## gaseous Cr(CO)4(OH2)⁻, doublet, anion of: aquatetracarbonylchromium
ωB97X-D3(BJ) results
minimum Cr–C distance between central atom and ligand: 1.804 Å
longest Cr(center)–C(ligand) distance: 1.875 Å
center–ligand internuclear distance R(Cr–O): 2.331 Å
minimum bond angle θ(C–Cr–C): 86 deg
maximum C-Cr-C angle: 158 deg
minimum C-Cr-O angle: 93 deg

## substitutional yttrium on an palladium site in a-Pd80Si20, unweighted average over sites
RPBE on r²SCAN geometries results
remark: not checked against measurements; a learned potential made the glass
E_sub (vs. bulk Y and bulk Pd): -1.54 eV

## GaP, phosphorus vacancy, μ_tot(q = +3) = 0 μB, μ_tot(q = +2) = 1 μB
HSE06 results
remark: one charge is never the lowest (negative U); such values missed their lab check
structural relaxation energy of the q = +3 state from the atomic positions of the q = +2 state: 0.47 eV
dimensionless Huang–Rhys coupling constant S for the defect relaxing in charge state +3 from its charge +2 geometry: 32
effective mode energy in charge state +3, one-dimensional +3/+2 configuration coordinate: 14 meV
structural relaxation energy of the q = +2 state from the atomic positions of the q = +3 state: 0.37 eV
dimensionless Huang–Rhys coupling constant S for the defect relaxing in charge state +2 from its charge +3 geometry: 27
effective mode energy in charge state +2, one-dimensional +3/+2 configuration coordinate: 13 meV

## hexagonal MoP (P-6m2), migration of the chlorine interstitial, the diffusing chlorine pushes a host phosphorus atom off its site and takes its place along the way
RPBE on rescaled r²SCAN geometries results
remark: not checked against measurements; the small cell strains the saddle, raising its energy; reaching this path from the most stable site may cost more
Em along [001] (no ZPE): 2.46 eV
migration energy Em along [001] including r2SCAN ZPE: 2.43 eV

## Si, substitutional sulfur, electrically neutral, 1x10^20 defects/cc
r²SCAN + T-matrix and Boltzmann transport results
remark: this method missed its lab check; rough, as its electronic state depends on the k-points; sensitive to a small gap between the defect's levels
average rate of phonon scattering by defects at 1 THz: 1.4 ns⁻¹
average rate of phonon scattering by defects at 1.5 THz: 11 ns⁻¹
average rate of phonon scattering by defects at 2 THz: 71 ns⁻¹
average rate of phonon scattering by defects at 3 THz: 240 ns⁻¹
average rate of phonon scattering by defects at 4 THz: 130 ns⁻¹
average rate of phonon scattering by defects at 6 THz: 120 ns⁻¹

## zinc-blende GeSi, technetium-for-silicon substitution, an ordered alloy, charge 0, spin 1/2, about D2d symmetry, nucleus: Si with 4 Ge at 2.40 to 2.41 Å, 3.93 Å from the atom with the most spin, mean of 4 alike
PBEsol on HSE06 geometries results
remark: another electronic state than HSE06's; not a gapped ground state in this method; the isotropic part lacks core polarization
²⁹Si Fermi contact term: -9.39 MHz
anisotropic ²⁹Si hyperfine constant b (A∥ = a + 2b): -1.01 MHz

## transition state in the aqueous oxidation of the Si-Si bond of SiH2-SiH2 in the ring SiH2(SiH2)5 (a cluster model of amorphous silicon) by peracetic acid, 3 further explicit waters, etchant at 1 mol/L, one-step oxidation; at this point: 2 Si-O bonds form, Si-Si breaks, O-O breaks and 4 H transfers
B3LYP-D4/C-PCM results
Si–Si(leaving group) distance: 2.431 Å
imaginary frequency magnitude: 488 cm-1
forming Si–O bond distance: 1.826 Å
∠(forming bond, bond to LG): 73 deg

## hexagonal Ru (P63/mmc), C-O pair (interstitial C and interstitial O), supercell with 96 lattice sites
r2SCAN results
pair separation r(C–O) for the most stable structure identified: 4.14 Å

## F-bearing amorphous SiO2, rearranged, one impact of a neutral 35 eV Ar atom, polar angle 0°, aim 0.1 Å from highest Si, trajectory clearing F at 0.8 Å above the top by 0.89 Å and Si at 0.4 Å below the top by 0.10 Å, T_slab = 0 K
r²SCAN molecular dynamics results
remark: one trajectory, not a mean; a learned potential made the glass
kinetic energy of the atoms remaining in or on the target in the last MD frame (234 fs): 9.79 eV
ΔE_pot(t_end = 234 fs): 15.08 eV
cumulative energy removed by heat-bath damping at the end of the run (t = 234 fs): 6.54 eV

## carbon on the hafnium site near the interface of a-HfO2 on a-InGaZn4O7, at a depth of 1.2 Å in amorphous HfO2 from interface 1, 5-fold coordinated by O
HSE06 results
remark: one site in one model; a metastable level; includes a wider rearrangement of the stack; this method missed its lab check; includes rebonding
vertical defect level above the valence band edge of amorphous InGaZn4O7, charge state +1 to 0: 3.28 eV
E_relax after vertical transition (+1 → 0): 2.32 eV
mass-weighted atomic displacement on charge capture or emission, ΔQ (+1/0): 22.0 amu^½ Å

## interstitial Ta impurity in carbon-doped silicon oxide (SiCOH) with 2 CH3 per 3 Si, charge state 0, averaged over the lowest-energy site in each cell
r²SCAN+rVV10 on r²SCAN geometries results
remark: not checked against measurements; the glass is a bond-switching model
dissolution energy relative to bulk Ta: 3.99 eV
E_sol (ref. free Ta atom): -4.32 eV

## reaction Cu(P(CH3)3)Cp(g) + 2 AlH3(N(CH3)3)(g) → CuAl(s) + AlCp(g) + 2 N(CH3)3(g) + P(CH3)3(g) + 3 H2(g)
RPBE//rev-vdW-DF2 results
remark: this method missed its lab check, putting depositions too far uphill
electronic energy of reaction: -0.48 eV
reaction Gibbs energy at 200 °C with all gaseous species at partial pressures of 1 bar: -2.97 eV
reaction Gibbs energy at 300 °C with all gaseous species at partial pressures of 1 bar: -3.45 eV
reaction Gibbs energy at 400 °C with all gaseous species at partial pressures of 1 bar: -3.92 eV

## 4H-SiC (P63mc), Ti on Si's site next to interstitial N, 4H polytype, charge +2, spin 1/2, on the quasi-cubic site of Si, about Cs symmetry, nucleus: C with 4 Si at 1.83 to 1.89 Å, 2.69 Å from the atom with the most spin, mean of 2 alike
PBEsol on HSE06 geometries results
isotropic ¹³C hyperfine coupling constant: 10.2 MHz
axial component b of the carbon-13 hyperfine tensor (A∥ = a + 2b): 2.16 MHz
net unpaired spin inside the atomic Voronoi polyhedron: 0.018 electrons

## porous carbon-doped oxide (SiCOH) with a methyl-to-silicon ratio of 2:3 (Si27C18O45H54 supercell), reaction Si-CH3 + H2S → Si-SH + CH4 of one molecule with one Si-CH3 bond, pre-reaction complex at one 1.84 Å Si–C bond chosen for a low-energy transition state, attacked Si bonded to 3 O and 1 C, leaving C bonded to 3 H and 1 Si at 111°, 111° and 111° to that bond
r²SCAN+rVV10 results
remark: the glass is a bond-switching model
distance between the attacked Si and the leaving C: 1.84 Å
distance between the attacked Si and the S of the molecule: 4.16 Å
internuclear distance r from the transferred H to the S of the attacking molecule: 1.34 Å
d(C_leaving–H_transferred): 5.64 Å

## polar orthorhombic ZrO2 (space group 29) with cation-site Y at 12.5% and compensating O vacancies on 3.12% of the O sublattice, Zr28Y4O62 SQS supercell, one configuration, matched to the polar phase's (111) plane at +2% biaxial strain, own lowest-energy orientation
r²SCAN+rVV10 results
remark: the best-oriented polar phase is strongly distorted
effective CN of Y: 6.9
mean bond distance of Y to its bonded neighbours: 2.313 Å
effective CN of Zr: 6.3
mean bond distance of Zr to its bonded neighbours: 2.142 Å
effective CN of O: 3.3
mean bond distance of O to its bonded neighbours: 2.157 Å

## W (Im-3m), ordered alloy with Ir on 1 of 16 W sites, W15Ir (Pm-3m), neutral cell, [100] uniaxial tension with lateral and shear stresses relaxed
r2SCAN results
strain perpendicular to both the pulling direction and [010] at 15% axial extension: -4.9 %

## rutile TiO2 (P42/mnm), Pt on Ti's site, net spin 0 μB at charge 0 and 1 μB at charge -1
r2SCAN results
remark: depends on the cell's size; from an extrapolated curve; such barriers missed their lab check, and real ones can be far lower
electron capture barrier Eb (classical, CCD, initial charge state q = 0): 0.02 eV
Marcus electron-capture barrier, q = 0: 0.03 eV

## c-In2O3, mercury-for-indium substitution, In site, CN = 6 (O), d_avg = 2.19 Å, M = 1 μB (q = 0), 0 μB (q = -1)
DD-r²SCAN results
remark: such values missed their lab check
vertical emission energy for radiative capture of an electron by the defect in charge state 0: 0.62 eV
vertical optical transition energy for electron ionization at q = -1: 2.37 eV

## aminated monoclinic HfO2(001) with 3.8 bridging NH2 and 3.8 bridging OH per nm², band of the antisymmetric Hf-O stretch of OH bonded to two Hf (mixed with the antisymmetric Hf-N stretch of NH bonded to three Hf; one mode per cell) at the reacting site after the step N-H* + HfCl4 → N-HfCl3* + HCl, 1.1 nm² surface cell
PBEsol results
remark: the product may have lower forms
d_avg of the bonds involved in the stretching mode: 2.070 Å

## MoB-type BW
LAK results
remark: not checked against measurements
specific Sharvin conductance, (001) plane: 0.561 ×10¹⁵ S/m²
specific Sharvin conductance, (100) plane: 0.789 ×10¹⁵ S/m²
specific Sharvin conductance, (110) plane: 0.761 ×10¹⁵ S/m²
specific Sharvin conductance, (101) plane: 0.784 ×10¹⁵ S/m²
specific Sharvin conductance, (111) plane: 0.760 ×10¹⁵ S/m²
orientation-averaged ballistic conductance per unit area: 0.719 ×10¹⁵ S/m²

## Al0.75Sc0.25N, layered hexagonal, buckling suppressed by constraint, Zr dopant on 6.25% and compensating V_cation on 2.08% of cation sites, wz (0001) in-plane lattice, ε∥ = +3%, 1 SQS, Al32Sc12Zr3N48
HSE06 on r²SCAN+rVV10 geometries results
remark: not checked against measurements
relative energy (wurtzite film = 0): 60.3 meV per formula unit

## polar orthorhombic (Pca21) ZrO2 with N on 3.12% of the anion sites and F on 3.12% of the anion sites, stress-free, Zr32O60N2F2 cell, lowest unconstrained path found for polarization reversal in 32 formula units
LDA results
remark: not checked against measurements; its saddle is one of uniform reversal
polarization switching barrier: 36.6 meV per formula unit

## a-InGaZnO4 (low density, 5.24 g/cc), Zn atom (bonded to 5 O; 3.69 Å from the defect) at an O vacancy holding one H (charge -1; as H on metal; the missing O was bonded to 2 In and 1 Zn; nearest metals In at 1.5 Å, In at 1.8 Å, Zn at 2.1 Å, Ga at 3.3 Å and Zn at 3.5 Å)
HSE06 on r²SCAN geometries results
remark: such values missed their lab check; a learned potential made the glass; it may ionize in a larger cell; metals trap two of the electrons, and in HSE06 such forms are almost never as stable as charge +1
C_Q (e²qQ/h) of ⁶⁷Zn: -28.6 MHz

## bilayer of a-Al2O3 on top of a-InGaZnO4, interstitial O (charge 0; 5.3 Å into the amorphous InGaZnO4 from the interface; nearest its centre are O at 0.0 Å, O at 1.4 Å and Ga at 1.9 Å) in a stack
PBEsol on HSE06 geometries results
remark: atoms' shifts narrowly missed their lab check; one small model of the interface; includes a wider rearrangement of the stack
defect-induced O 1s core-level binding energy shift (initial-state approximation, single atom at 3.2 Å from the defect centre, higher-valued of 2 groups there): 0.14 eV
defect-induced initial-state O 1s CLS of a single atom at 3.3 Å from the centre of the defect: -0.18 eV
defect-induced initial-state Ga 2p CLS of a single atom at 3.4 Å from the centre of the defect: -0.01 eV
defect-induced initial-state In 3d CLS of a single atom at 3.5 Å from the centre of the defect: -0.24 eV